Computed values

TiNi2Al (Fm-3m), neutral Ni vacancy, 32-atom cell, from the pure elements by MACE-MPA-0 (machine-learned potential) -> formation enthalpy 1.24 eV
Mg$_{3}$Sb$_{2}$ (magnesium antimonide) (C2/m), neutral antimony-site vacancy, (10-10) biaxial strain ε = -2%, 30-atom cell, Mg-rich limit by PBE+D3(BJ) (remark: doubtful: it includes the strain energy of another functional's geometry) -> formation enthalpy 1.42 eV
Ba$_{3}$Al$_{2}$Si$_{2}$ (Immm), neutral aluminum on the silicon site, 35-atom supercell, referenced to the pure elements by PET-MAD-S 1.6 (machine-learned potential) -> formation enthalpy 0.86 eV
Mo2SSeTe2 (P3m1), neutral S on the Se site (site 1 of 2), 36-atom host supercell, chemical potentials taken from the elemental phases by DFT-LDA (remark: doubtful: it includes the strain energy of another functional's geometry) -> formation enthalpy -0.43 eV
byströmite (magnesium antimonate), neutral antimony on the magnesium site, 36-atom supercell, referenced to the pure elements by LAK (remark: doubtful: it includes the strain energy of another functional's geometry) -> formation enthalpy 8.40 eV
W2Mo2SSe7 (Pm), neutral Se vacancy (site 4 of 7), 24-atom cell, from the pure elements by DFT-LDA (remark: doubtful: it includes the strain energy of another functional's geometry) -> formation enthalpy 3.34 eV
In$_{2}$AlGaS$_{6}$ (R3), neutral indium-site vacancy (site 1 of 2), 30-atom supercell, referenced to the pure elements by GGA-PBE (remark: doubtful: it includes the strain energy of another functional's geometry) -> formation enthalpy 3.30 eV
InSb$_{3}$S$_{6}$ (Cm), neutral sulfur-site vacancy (site 1 of 6), 30-atom supercell, referenced to the pure elements by PBE+D3(BJ) -> formation enthalpy 1.50 eV
ScInN$_{2}$ (R-3m), neutral scandium on the indium site, 32-atom supercell, referenced to the pure elements by SevenNet-0 (machine-learned potential) -> formation enthalpy -4.44 eV
InAl$_{4}$P$_{5}$ (Cm), neutral aluminum-site vacancy (site 1 of 4), 30-atom supercell, referenced to the pure elements by GGA-PBE (remark: doubtful) -> formation enthalpy 4.84 eV
ScNbInC (P6$_{3}$mc), neutral niobium on the indium site, 32-atom supercell, referenced to the pure elements by MACE-MPA-0 (machine-learned potential) -> formation enthalpy 1.25 eV
Sn2GeSi (R3m), neutral Sn vacancy (next to 1 Si and 3 Sn), 28-atom cell, from the pure elements by GGA-PBE -> formation enthalpy 0.42 eV
InGa$_{3}$SeS$_{3}$ (P3m1), neutral indium on the gallium site (site 1 of 3), 32-atom supercell, referenced to the pure elements by PBE+D3(BJ) -> formation enthalpy 0.28 eV
HfTiSi$_{4}$ (F222), neutral silicon on the titanium site, 36-atom supercell, referenced to the pure elements by GGA-PBEsol -> formation enthalpy 4.05 eV
RuO2 (P42/mnm), neutral O interstitial, 24-atom cell, Ru-rich by DFT-LDA (remark: doubtful: it includes the strain energy of another functional's geometry) -> formation enthalpy 4.52 eV
cubic niobium monocarbide, neutral carbon-site vacancy, 54-site supercell, μ_C at the C-rich limit by SevenNet-l3i5 (machine-learned potential) -> formation enthalpy 0.09 eV
Sc8InGaAl2N12 (P-1), neutral N vacancy (site 6 of 6), 24-atom cell, from the pure elements by SevenNet-0 (machine-learned potential) -> formation enthalpy 4.13 eV
TaNbP$_{2}$ (Cm), neutral phosphorus-site vacancy (site 6 of 6), 36-atom supercell, referenced to the pure elements by r2SCAN+rVV10 (remark: doubtful: it includes the strain energy of another functional's geometry) -> formation enthalpy 4.58 eV
WSiC$_{2}$ (P6$_{3}$mc), neutral silicon self-interstitial, 32-atom supercell, referenced to the pure elements by GGA-PBEsol -> formation enthalpy 1.02 eV
ScInSiGeO$_{7}$ (P1), neutral lithium in an interstitial position, 33-atom supercell, referenced to the pure elements by r2SCAN+D3(BJ)-ATM -> formation enthalpy 0.07 eV
Nb6AsP5 (C2), neutral Nb vacancy (site 1 of 4), 36-atom cell, from the pure elements by GGA-PBEsol (remark: doubtful: it includes the strain energy of another functional's geometry) -> formation enthalpy 4.86 eV
LaYTa$_{2}$O$_{8}$ (P2), neutral lanthanum self-interstitial, 24-atom supercell, referenced to the pure elements by MACE-MPA-0 (machine-learned potential) -> formation enthalpy 3.77 eV
Mo4S3Te5 (Cm), neutral Te vacancy (site 3 of 5), 24-atom cell, from the pure elements by DFT-LDA (remark: doubtful: it includes the strain energy of another functional's geometry) -> formation enthalpy 3.09 eV
W$_{3}$MoS$_{7}$Se (P3m1), neutral sulfur-site vacancy (site 7 of 7), 48-atom supercell, referenced to the pure elements by PBE+D3(BJ) -> formation enthalpy 3.37 eV